{"compound": "FeCo3", "space_group": "Cmmm", "system": "+1.2% biaxial strain in the (001) plane", "method": "DFT (LDA)", "DOS within ~0.2 eV of E_F [states/eV per atom]": 1.784, "Fermi velocity averaged over the Fermi surface [10⁵ m/s]": 2.111, "spin polarization ratio near the Fermi energy [%]": 10.57, "maximum local spin moment [μB]": 1.784, "elastic strain energy [meV per atom]": 3.230, "mean biaxial stress (tension positive) [GPa]": 4.464}